Simulation summary

When the orthorhombic ZrSn3O8 (100) surface (Cmmm, orthorhombic) is calculated with r2SCAN, the surface energy is 1.39 J/m².
We ran HSE06 on triclinic Hg3Cd5P16 (P1, triclinic) and found that its calculated least direct gap is 1.07 eV and its calculated band gap with spin-orbit coupling is 1.08 eV.
We ran r2SCAN on cubic Mg4Rh6PtAs6 (Im-3m, cubic) and found that its shear modulus is 60 GPa and its Young's modulus is 157 GPa.
When La5Ge3 (C2/m) is calculated with r2SCAN, the volume is 30.5 Å³ per atom.
When orthorhombic Be2SiS2Br4 (Ibam, orthorhombic) is calculated with r2SCAN, the shear modulus is 5 GPa and the Young's modulus is 12 GPa.
When the orthorhombic Sc5SiSb4 (010) surface (Cmcm, orthorhombic) is calculated with r2SCAN, the surface energy is 0.51 J/m².
When orthorhombic Ca7Ag24ZnF48 (Cmm2, orthorhombic) is calculated with r2SCAN, the density is 5.18 g/cm³, the energy above competing phases is 63 meV/atom and the cohesive energy is 3.61 eV/atom.
We ran r2SCAN on tetragonal NaHfPd6 (P4/mmm, tetragonal) and found that its calculated band gap is 0.00 eV.